YMgCuP2 [P3m1], electrons; r2SCAN + spin-orbit coupling (remark: The undoped crystal's own electrons and holes change the coefficient by 10 μV/K or more up to 10¹⁹ per cm³ at 600 K and up to 10²⁰ at 900 K, and the second set's often at heavier doping and lower temperature too. Those values, of which some even have their sign reversed, hang on the gap, and on giving electrons and holes the same relaxation time. r2SCAN usually makes a gap too narrow. HSE06 gives these bands a gap of 0.77 eV); max. power factor/τ (Seebeck magnitude ≥ 100 μV/K, T = 600 K) 38 ×10¹⁰ W/(m K² s)